Calculated properties

diamond(100)-(2×1), with one H on each dimer atom, after replacing 15.8 H per nm² by F (1.01 nm² cell) was studied in r²SCAN+rVV10, where its back bonds broken per computational cell equals 0.
Within binary-encounter-Bethe (BEB) theory on G0W0 levels//ωB97X-D3(BJ), gaseous SiCl2BrI (name: bromodichloroiodosilane) (remark: not checked against measurements) is found to have a peak position of the electron-impact ionization cross section of 62 eV.
The etch step (*Ge)(*GeH)GeF2 + HF(g) → (*GeH)GeF3 + *GeH (HF breaking the Ge-Ge back bond; once the site has reacted with 1 HF) on Ge(110), with one H on each top Ge atom (1.36 nm² cell) was studied in transition-state theory on RPBE//r²SCAN+rVV10 (remark: r2SCAN+rVV10 missed its lab check on barriers; a higher saddle may lie on the way), where its common logarithm of the rate in s⁻¹ per empty site for crossing the barrier from the gas at 1 Torr and 25 °C equals -18.1, its common logarithm of the rate in s⁻¹ per empty site for crossing the barrier from the gas at 1 Torr and 250 °C equals -9.1, its common logarithm of the rate in s⁻¹ per empty site for crossing the barrier from the gas at 1 Torr and 600 °C equals -4.3 and its log₁₀ of the surface reaction rate constant k (s⁻¹) from the adsorbed state at 25 °C equals -11.1.
Technetium on the zinc site in wurtzite zinc oxide (P6₃mc) (net spin 3 μB at charge +2 and 4 μB at charge +1, in a metastable form at charge +2) was studied in HISS + one-dimensional multiphonon theory with HSE06 coupling (remark: the carrier changes its orbital on the way; from an extrapolated curve; such values missed their lab check badly, and real capture can be far faster), where its σ_p (direct multiphonon, 300 K, q = +1) equals 3.1e-20 cm².
Within HSEsol, a defect pair of fluorine on the oxygen site and aluminum on the silicon site in low quartz (silica) (in its lowest form at each charge) (remark: not checked against measurements) is found to have a V_rel (q = 0) of 9.3 Å^3, a biaxial strain coefficient of the formation energy, (001) plane, tensile strain positive, charge state q = 0 of -35 meV/%, a strain derivative of the defect formation energy for uniaxial stress along [100] (tensile strain positive), charge state 0, minimum over defect orientations of -28 meV/% and a highest slope of formation energy vs. tensile strain among defect orientations, uniaxial stress along [100], charge 0 of 0 meV/%.
anatase TiO2 with 2 In for Ti and 2 interstitial H in 8 formula units (lowest arrangement found, stress-free) was studied in LDA (remark: the same calculation in r2SCAN+rVV10 missed its lab check; these methods wrongly put other TiO2 phases below rutile), where its total energy referenced to the rutile polymorph equals 32.7 meV per formula unit.
the gas-phase abstraction (η6-ethylbenzene)(η4-1,3-butadiene)ruthenium + Br → Ru(cyclo[C(CHCH₃)CHCHCHCHCH])(CH₂CHCHCH₂) + HBr (PhEt: ethylbenzene) was studied in ωB97M-V//ωB97X-D3(BJ) (remark: this method missed its lab check on transition metals' reaction enthalpies), where its heat of reaction ΔH at 298 K equals 19.3 kJ/mol, its molar Gibbs energy change on reaction at 100 °C and a pressure of 1 bar equals 7.9 kJ/mol, its molar Gibbs energy change on reaction at 200 °C and a pressure of 1 bar equals 4.5 kJ/mol, its molar Gibbs energy change on reaction at 300 °C and a pressure of 1 bar equals 0.8 kJ/mol and its molar Gibbs energy change on reaction at 400 °C and a pressure of 1 bar equals -2.9 kJ/mol.
a single arsenic vacancy near the interface of fully strained In₀.₅Al₀.₅As on (001)-oriented In₀.₅Ga₀.₅As (0.7 Å into the In0.5Ga0.5As from interface 1, at a site bonded to 1 Al + 1 Ga + 2 In) was studied in HSE06 (remark: one site in one model; one charge is only metastable; this method missed its lab check; includes rebonding), where its vertical charge transition level above the In₀.₅Ga₀.₅As VBM (charge +2 → +1) equals 0.13 eV, its Franck-Condon shift in the final state of the +2 → +1 charge transition equals 0.72 eV and its ΔQ = (Σ m_i ΔR_i²)^½ between charge states +2 and +1 equals 8.3 amu^½ Å.
A defect pair of substitutional tellurium and substitutional platinum in diamond cubic silicon (Fd3̄m) (net spin 0 μB at charge +2 and 1 μB at charge +1) was studied in r²SCAN + one-dimensional multiphonon theory with HSE06 coupling (remark: such values missed their lab check badly, and real capture can be far faster), where its σ_p (direct multiphonon, 300 K, q = +1) equals 3.1e-16 cm².
A Ga atom (bonded to 4 O; to 5 O without the defect; 2.87 Å from the defect) at interstitial H (charge -1; as a hydroxyl; nearest metals Ga at 2.3 Å, Ga at 2.5 Å, Ga at 2.6 Å, Ga at 2.7 Å and Ga at 2.9 Å) in amorphous InGaO_x (In/Ga = 1/5) was studied in HSE06 on r²SCAN geometries (remark: such values missed their lab check; a learned potential made the glass; metals trap two of the electrons, and in HSE06 such forms are almost never as stable as charge +1; includes a lasting rearrangement of the glass; the sign means little, as η is near 1), where its ⁷¹Ga quadrupole coupling C_Q (eQV_zz/h) equals 10.0 MHz.
Be-substituted wurtzite ZnO (1 Be replacing Zn, 16 formula units) (stress-free) was studied in HSE06 on r²SCAN+rVV10 geometries (remark: not checked against measurements; the wurtzite cell's phonons weren't tested), where its energy relative to rock salt equals -308.8 meV per formula unit.
An ordered monolayer of the carboxylic acid C13H26O2 (R-COOH → RCOO* + ½ H2, R = dodecyl) on clean nickel (111) surface (5.5 molecules per nm², 2 per cell) was studied in optB88-vdW on rev-vdW-DF2 geometries (remark: not checked against measurements), where its ΔE_rxn per molecule (vs uncoated surface + gas, negative if favourable) equals -2.30 eV.